r²SCAN+rVV10 gives SnIr₂Hf₂Te (P4̄m2, no. 115) a net magnetization of 0.0 Bohr magnetons per atom. r²SCAN gives GaNi₂Ca (Pmma, no. 51) a net magnetization of 0.0 Bohr magnetons per atom. r²SCAN+rVV10 gives BeCN2 (Cmc21) a net magnetization of 0.0 Bohr magnetons per atom. r²SCAN+rVV10 gives ordered Ga₀.₅Al₁.₅Te₃ (P2₁, no. 4) a net magnetization of 0.0 Bohr magnetons per atom. HSE predicts that Ho₂S₃ (R3̄c, no. 167) (remark: 4f moments left out) has a net magnetization of 0.0 Bohr magnetons per atom. r²SCAN gives Y2Cd5O8 (Immm) a net magnetization of 0.0 Bohr magnetons per atom. BEEF-vdW predicts that Zr3Co (Pnma) has a net magnetization of 0.0 Bohr magnetons per atom. r²SCAN+rVV10 predicts that AcOI (P4/nmm, no. 129) has a net magnetization of 0.0 Bohr magnetons per atom. HSE gives InScTlRbO₄ (P2/m, no. 10) a net magnetization of 0.0 Bohr magnetons per atom. r²SCAN predicts that W₄B₃ (C2/m, no. 12) has a net magnetization of 0.0 Bohr magnetons per atom. r²SCAN gives Pd₁₆Zr₆Si₇ (R3m, no. 160) a net magnetization of 0.0 Bohr magnetons per atom. r²SCAN predicts that NiCo₂Ge₃ (P2₁2₁2₁, no. 19) (remark: the magnetic order is undecided) has a net magnetization of 0.0 Bohr magnetons per atom. HSE predicts that ZnK₂O₂ (Ibam, no. 72) has a net magnetization of 0.0 Bohr magnetons per atom. r²SCAN predicts that Be₃Co₂Si (P4mm, no. 99) (remark: the magnetic order is undecided) has a net magnetization of 0.1 Bohr magnetons per atom. r²SCAN+U+rVV10 predicts that Al7Cr3Te14 (P-3) (remark: the magnetic order is undecided) has a net magnetization of 0.5 Bohr magnetons per atom. r²SCAN+rVV10 gives Sn₂Rb₄Te₇ (C2, no. 5) a net magnetization of 0.0 Bohr magnetons per atom.